Compound, Symmetry, System, Method, Remark, Result
amorphous In-Ga-Zn-O (In:Ga:Zn = 4:1:1), -, "In atom (bonded to 5 O; 3.61 Å from the defect) at an O vacancy (charge +2; the missing O was bonded to 4 In; nearest metals In at 2.0 Å, In at 2.6 Å, In at 2.6 Å, In at 2.7 Å and In at 3.6 Å)", DFT (r2SCAN), "not checked against measurements; a learned potential made the glass; includes a lasting rearrangement of the glass; without the cell's charged background, about 0.2 eV higher per unit of positive charge; with the core hole its sign may differ", initial-state ΔBE(In 1s) vs. the In mean in the defect-free film 0.18 eV; defect-induced initial-state shift in the In 1s binding energy of the same atom -0.05 eV
"Si(100)-(2×1), with one Cl on each dimer atom", -, "F atom (bonded to Si of the surface; one of 3 alike) of reacted ClF3 (split into Cl (on Si) and 3 × F (on Si)), coverage 0.85 per nm²", PBEsol ΔSCF on r²SCAN+rVV10 geometries, not checked against measurements; other products may be lower, EB(F 1s) minus mean EB of the 3 F bonded to Cl in gaseous ClF3 -1.53 eV
surface dissociation step H2(ad) → 2 H(ad) on molybdenum(321) with a pre-existing iodine coverage of 6.3 atoms per nm², -, 1.11 nm² cell, harmonic transition-state theory on optB88-vdW//rev-vdW-DF2, the same calculation in rev-vdW-DF2 missed its lab check on clean surfaces' barriers; getting through the layer probably has a higher barrier; the saddle is mainly another motion than the bond's breaking, "300 °C reverse rate constant per site at unit coverages, log10(k/s⁻¹) 2.8; log10 of the reactive sticking probability at 300 °C, assuming no blocking by the layer -3.0"
CdTe, F-43m, "interstitial Cu at the Cd core of the 30° Shockley partial, Burgers vector 1/6⟨112⟩, line along ⟨110⟩, glide plane (111), core structure: glide set, unreconstructed, one defect per 18.5 Å of line", HSE06 on r²SCAN geometries, "the same calculation in r2SCAN missed its lab check in Si; includes the potential of a charged line, which depends on the cell", "defect–dislocation binding energy for q = +1, positive for attraction 0.07 eV"
ferroelectric orthorhombic HfO2, -, "C_O-Sc_Hf associate, in its lowest form at each charge", hybrid DFT (HSE06), the supercell may bias an open shell's anisotropy; not checked against measurements, "lowest principal value of the force dipole tensor at defect charge q = +2, Fermi level at the top of the valence band (positive when it dilates the crystal) -1.0 eV; elastic dipole P_mid (intermediate eigenvalue, positive for outward expansion of the crystal), charge +2, EF = VBM 9.3 eV; elastic dipole tensor, max. principal value (q = +2, EF at VBM, > 0 for expansion) 12.3 eV"
beta-Ga2O3, -, "As_Ga, on the Ga site with 6 O neighbours at a mean 2.00 Å, net spin 1 μB at charge +1 and 0 μB at charge 0, in a metastable form at charge +1", HISS, one charge is never the lowest (negative U); the host also self-traps holes; such values missed their lab check, "vertical PL energy, valence band hole captured by the defect at q = 0 1.72 eV; vertical valence-band-to-defect transition energy, initial charge +1 4.69 eV"
reaction AlH(CH3)2* → AlH(CH3)* + CH3* on Al-terminated RuAl(100) whose surface already holds 6.5 CH3 per nm², -, 1.07 nm² cell, harmonic transition-state theory on optB88-vdW//rev-vdW-DF2, "the same calculation in rev-vdW-DF2 missed its lab check on clean surfaces' barriers; the layer rearranges into a higher form than its reference, and a lower one may exist", "log10(k1/s⁻¹), forward step, T = 200 °C 2.7; log10(k1/s⁻¹), forward step, T = 300 °C 4.6; log10(k1/s⁻¹), forward step, T = 400 °C 5.9; 300 °C reverse rate constant per site at unit coverages, log10(k/s⁻¹) 8.0; log10 of the reactive sticking probability at 300 °C, assuming no blocking by the layer -5.5"
"rearranged form of bare C54-TiSi2(001), after adsorbing 5.1 I per nm²", -, "reaction 1/2 I2(g) → I(surface), 1.57 nm² cell", rev-vdW-DF2//r²SCAN+rVV10, "not checked against measurements; a rebuilt layer, which a real surface needn't reach", mean ΔE_rxn from zero up to this coverage -2.03 eV; mean energy change of the reaction on going from 3.8 nm⁻² to this coverage -2.18 eV